Q: What does r²SCAN give for orthorhombic Cu₂HgSiTe₄ in Pmn2₁?
A: The computed E_gap is 0.41 eV.

Q: What does vdW-DF give for monoclinic CrMn₂I₆ in C2/m (under biaxial strain of +1% in the (001) plane) (remark: doubtful: the gap is so narrow that the bands may be crossed or inverted)?
A: The computed E_gap is 0.11 eV.

Task: estimate the BLYP result for orthorhombic Co₂PtAl₄ in Imm2.
Answer: computed E_gap 0.00 eV

Task: estimate the HSE result for tetragonal Fe₅Ir₄ in I4/mmm (sheared by +3.6% between the [110] and [001] axes) (remark: not the ground state).
Answer: computed E_gap 0.00 eV